We ran r2SCAN on N_O near the interface of the SiO₂-capped polar faces of GaN (1.2 Å into the amorphous SiO2 from interface 2, the N face, (000-1), of GaN against SiO2, at a site bonded to 2 Si, Fermi level at the VBM of GaN, against N2 molecules and O2 molecules) (remark: one site in one model; not checked against measurements) and found that its defect formation energy E_f for q = 0 is 4.12 eV and its defect formation energy E_f for q = -1 is 5.35 eV.
We ran r2SCAN on interstitial O near the interface of Al2SiO5 on GaN(0001) (5.4 Å into the GaN from interface 2, the N face, (000-1), of GaN against Al2SiO5, bonded to 4 Ga at charge +2, bonded to 3 Ga at charge -2, Fermi level at the VBM of GaN, against O2 molecules) (remark: one site in one model; includes a wider rearrangement of the stack; the defect moves or rebonds away from this site; not checked against measurements) and found that its defect formation energy E_f for q = +2 is -0.36 eV and its defect formation energy E_f for q = +1 is 0.61 eV.